Calculated properties

When Nb(CH3O)5/SiH4 thermal ALD of NbSi2 (Nb(CH3O)5 dosed first) on Si-terminated NbSi2(10-12) (doses: 10 Pa for 2 s then 100 Pa for 10 s, with 5 s purges) is calculated with a mean-field microkinetic model on RPBE//rev-vdW-DF2 (worse than guessing on published processes) (remark: this model missed its lab check; growth from the precursor alone may be false; the model has no sink for the precursor's carbon, so any that stays limits growth; saturation is unsure, as dense layers rebuild the surface; no growth of NbSi2; that may be false, as this functional puts deposition too far uphill), the net Nb deposition per ALD cycle at 100 °C is 0.00 atoms/nm², the net Si deposition per ALD cycle at 100 °C is 0.00 atoms/nm², the net Nb deposition per ALD cycle at 200 °C is 0.00 atoms/nm², the net Si deposition per ALD cycle at 200 °C is 0.00 atoms/nm², the net Nb deposition per ALD cycle at 300 °C is 0.00 atoms/nm² and the net Si deposition per ALD cycle at 300 °C is 0.00 atoms/nm².